## diamond cubic silicon, divacancy (V2) (V$_{Si}$–V$_{Si}$), charge +1, spin 1/2, about C2h symmetry, nucleus: Si with 4 Si at 2.36 Å, 5.88 Å from the atom with the most spin, mean of 2 alike
HSE06 results
remark: the ground state is unsure; not the lowest state that a search found
net spin on the atom (in its Voronoi cell): 0.008 electrons
net s spin on the atom (in its PAW sphere): 0.001 electrons
net p spin on the atom (in its PAW sphere): 0.002 electrons